| compound | symmetry | system | functional | result | measured |
|---|---|---|---|---|---|
| SrPt5Si12 | C2/m | - | r2SCAN meta-GGA | ρ 7.67 g/cm³; energy above the convex hull of competing phases 15 meV per atom; cohesive energy of the solid 5.29 eV atom⁻¹; electronic density of states at the Fermi level N(E<sub>F</sub>) 0.16 per eV per atom | - |
| Bi<sub>25</sub>O<sub>40</sub>V | C2, No. 5 | - | r2SCAN meta-GGA | ρ 9.00 g/cm³; energy above the convex hull of competing phases 3 meV per atom; cohesive energy of the solid 4.02 eV atom⁻¹ | - |
| CV<sub>2</sub> | P-3m1, No. 164 | - | r2SCAN+rVV10 | ρ 5.90 g/cm³; energy above the convex hull of competing phases 11 meV per atom; cohesive energy of the solid 6.44 eV atom⁻¹; electronic density of states at the Fermi level N(E<sub>F</sub>) 0.35 per eV per atom | density = 5.75 g/cm³ (Mo2C type, x-ray) |
| ScSe<sub>2</sub> | C2/m, No. 12 | - | r2SCAN meta-GGA | ρ 4.85 g/cm³; energy above the convex hull of competing phases 97 meV per atom; cohesive energy of the solid 4.57 eV atom⁻¹ | - |
| orthorhombic InO<sub>3</sub>Sm | - | - | r2SCAN meta-GGA | ρ 7.77 g/cm³; energy above the convex hull of competing phases 15 meV per atom | - |
| Sc<sub>4</sub>Te<sub>5</sub> | I4/m, No. 87 | - | r2SCAN+rVV10 | ρ 5.53 g/cm³; energy above the convex hull of competing phases 42 meV per atom; cohesive energy of the solid 4.67 eV atom⁻¹; electronic density of states at the Fermi level N(E<sub>F</sub>) 0.48 per eV per atom | - |
| Y4Cu3Bi8 | P-4m2 | - | r2SCAN+rVV10 | ρ 9.58 g/cm³; energy above the convex hull of competing phases 71 meV per atom; cohesive energy of the solid 3.87 eV atom⁻¹; electronic density of states at the Fermi level N(E<sub>F</sub>) 0.31 per eV per atom | - |
| NbS | Fm-3m, No. 225 | spin-unpolarized | r2SCAN meta-GGA | ρ 6.47 g/cm³; cohesive energy of the solid 5.30 eV atom⁻¹; electronic density of states at the Fermi level N(E<sub>F</sub>) 0.882 per eV per atom | - |
| ordered Mg<sub>0.2</sub>Cd<sub>0.8</sub>Se | P3m1, No. 156 | - | r2SCAN meta-GGA | ρ 5.09 g/cm³; energy above the convex hull of competing phases 2 meV per atom; cohesive energy of the solid 2.77 eV atom⁻¹ | - |
| Li<sub>2</sub>O<sub>3</sub>Si | Cmc2<sub>1</sub>, No. 36 | - | r2SCAN meta-GGA | ρ 2.55 g/cm³; energy above the convex hull of competing phases -42 meV per atom; cohesive energy of the solid 5.44 eV atom⁻¹ | density = 2.52 g/cm³ |
| AgNa<sub>3</sub>S<sub>2</sub> | Ibam, No. 72 | - | r2SCAN meta-GGA | ρ 2.89 g/cm³; energy above the convex hull of competing phases -6 meV per atom; cohesive energy of the solid 3.03 eV atom⁻¹ | - |
| Zr7RuMo8O32 | I-42m | - | r2SCAN+U | ρ 6.70 g/cm³; energy above the convex hull of competing phases 60 meV per atom | - |
| PtTe | R-3m | - | r2SCAN+D4 | ρ 11.63 g/cm³; energy above the convex hull of competing phases -6 meV per atom; electronic density of states at the Fermi level N(E<sub>F</sub>) 0.44 per eV per atom | - |
| MnZn<sub>5</sub> | P-62m, No. 189 | - | r2SCAN meta-GGA | ρ 7.45 g/cm³; energy above the convex hull of competing phases 31 meV per atom; cohesive energy of the solid 1.80 eV atom⁻¹; electronic density of states at the Fermi level N(E<sub>F</sub>) 0.26 per eV per atom | - |
| Er<sub>2</sub>O<sub>7</sub>Ti<sub>2</sub> | Fd-3m, No. 227 | - | HSE06 hybrid DFT | ρ 7.18 g/cm³; energy above the convex hull of competing phases 5 meV per atom | density = 7000 kg/m³ |
| Co3Ru | Pm-3m | - | r2SCAN meta-GGA | ρ 9.70 g/cm³; energy above the convex hull of competing phases 136 meV per atom; cohesive energy of the solid 4.98 eV atom⁻¹; electronic density of states at the Fermi level N(E<sub>F</sub>) 0.82 per eV per atom | - |